* the gas-phase dissociative ionization e⁻ + FeCl2(CO)2 → FeCl(CO)2 + Cl⁺ + 2 e⁻: r2SCAN-D4//ωB97X-D3(BJ) (remark: not checked against measurements; a ground state's spin is unsure) Eth (thermochemical, 0 K) 16.12 eV
* LaRh₃Si₂ in P6/mmm, hexagonal, r2SCAN-relaxed structure: r2SCAN + Boltzmann transport with a constant mean free path (remark: this method missed its lab check; the bands' parts of the mean Hall coefficient nearly cancel, so unequal scattering could change even its sign; so anisotropic that a polycrystal's value can lie far from the mean) apparent carrier conc. n_Hall at 295 K (from magnitude of avg. RH) 4.47 ×10²² cm⁻³, 295 K Hall mobility per nm of MFP 0.787 cm²/(V s)
* wurtzite-type AlN with strontium substituted on 8.33% and zirconium on 8.33% of the cation sites, stress-free, Al₄₀Sr₄Zr₄N₄₈ SQS supercell, one configuration: HSE static relative permittivity εr normal to c at constant strain 9.27, ε∥(0) for E ∥ c at fixed strain 11.73
* β-Ga2O3 (C2/m) with Zr on 2.5% of the Ga sites (9.5×10²⁰ cm⁻³), periodic array of neutral dopants, site beside 6 O, at the undoped r2SCAN lattice, no spin-orbit coupling: HSE06 on r2SCAN geometries (remark: this method missed its lab check) conductivity effective mass along a for the undoped host with rigid bands filled to the same electron concentration 0.424 mₑ, rigid-band electron optical mass along [010] of the dopant-free host at the same carrier concentration 0.410 mₑ, m_opt along c* of the pristine host under rigid-band electron doping to the same carrier concentration 0.405 mₑ
* pristine surface of amorphous InGaZnO₄, B atom (bonded to 3 F, and to O of the surface) of intact adsorbed BF3, surface concentration Γ = 0.86 nm⁻²: HSE06 ΔSCF on r2SCAN+rVV10 geometries (remark: its lab check passed, but had no case like this; one small patch, and a learned potential made the glass) BE(B 1s) relative to E_vac of the surface prior to adsorption (single-line experimental calibration) 199.81 eV
* monoclinic Ga₂O₃, native Ga interstitial, charge +2, spin 1/2, about Cs symmetry, nucleus: Ga with 4 O at 1.82 to 2.13 Å and 1 Ga at 2.49 Å, part of the defect and with the most spin: PBEsol on HSE06 geometries (remark: this charge is never the stable one; the isotropic part lacks core polarization) isotropic hyperfine parameter a(⁶⁹Ga) 1812 MHz, ⁶⁹Ga anisotropic hyperfine parameter b (A∥ = a + 2b) 50.5 MHz
* Pd₂Al₃ in P3̄m1, trigonal, D513 structure, in tension along [0001], other stresses relaxed: r²SCAN transverse strain along [21̄1̄0] at 15% tensile strain -3.9 %, transverse strain along [21̄1̄0] at 17.5% tensile strain -4.6 %, transverse strain along [21̄1̄0] at 20% tensile strain -5.3 %, transverse strain along [21̄1̄0] at 22.5% tensile strain -5.9 %
* bare tetragonal W2N(001), of the β-Mo2N type, reaction H2 → H* + H* (with one H going to the surface's N), surface cell area 1.46 nm²: r2SCAN+rVV10 (remark: the slab has a lower form) H–N separation at the saddle point for the bond that forms 1.24 angstrom, H-H distance at the transition state, for a bond that the reaction breaks 1.20 angstrom, lower limit of the transition-state imaginary frequency 1091 1/cm